When Bi incorporated on the Sn sublattice in tetragonal SnAlCuSe4 (#82) (substituted fraction x = 1/5) is calculated with r2SCAN, the net spin magnetization integrated over the cell is 1 Bohr magnetons and the maximum local spin moment is 0.109 Bohr magnetons.
When monoclinic GaAl3Cu4Te8 (#5) is calculated with HSE06, the calculated bandgap energy is 1.7 eV.